According to HSE06+D3, Ca2Al2Se5 in P-3m1, trigonal (remark: without LO-TO splitting) has a highest optical phonon frequency at Γ of 477 1/cm. At the PET-MAD-S 1.6 (machine-learned potential) level, CuBiO4 in I-4, tetragonal (remark: without LO-TO splitting) shows a highest optical phonon frequency at Γ of 615 1/cm. At the DFT (PBEsol) level, Cd3Hg3Se2Te4 in Cm, monoclinic (remark: without LO-TO splitting) shows a highest optical phonon frequency at Γ of 175 1/cm. At the HSE06+D3 level, BSF in P21/m, monoclinic (remark: without LO-TO splitting) shows a highest optical phonon frequency at Γ of 1267 1/cm.